Computed values

r²SCAN+rVV10 predicts that AuAsTe2 (P2) has a shear modulus of 8.3 GPa, an elastic modulus of 22.6 GPa, a Poisson's ratio of 0.36, a calculated density of 7.27 g/cm3, a K of 24.7 GPa and a universal anisotropy index A^U of 6.2.
r²SCAN gives ErAu2In (Fm-3m) a shear modulus of 24.4 GPa, an elastic modulus of 68.0 GPa, a Poisson's ratio of 0.39, a calculated density of 13.7 g/cm3, a K of 107 GPa and a universal anisotropy index A^U of 1.9.